{"compound": "Cu4MnTe4", "space_group": "I-42m", "system": "(001) surface, 5.9 Å film", "method": "DFT-HSE06", "workfunction [eV]": 4.9}
{"compound": "In8 S2 Se5 Te1", "system": "neutral vacancy on the In sublattice (site 1 of 8) in a sheet, calculated in a cell of 32 atoms", "method": "DFT-HSE06", "computed maximum bandgap in the neighbourhood of the Fermi energy [eV]": 1.116, "computed energy separation between the highest filled and lowest empty states [eV]": 0.000}